* CaCu2O3 (space group Pmmn): MGGAC computed electronic band gap 0.0 eV
* XeF4 (space group I4/m): mTASK computed Eg^dir 5.097 eV
* tetragonal Cu2Sn3ZnO6 (space group P4mm, no. 99), at the lattice parameters of Cd2Sn3ZnO6: r²SCAN+rVV10 electronic density of states near the Fermi level (within about 0.4 eV) 0.278 states/eV per atom
* monoclinic RuNi2Cu3 (space group Pm, no. 6), ε_biax = +2% in the (010) plane: optPBE-vdW electronic density of states near the Fermi level (within about 0.2 eV) 1.111 states/eV per atom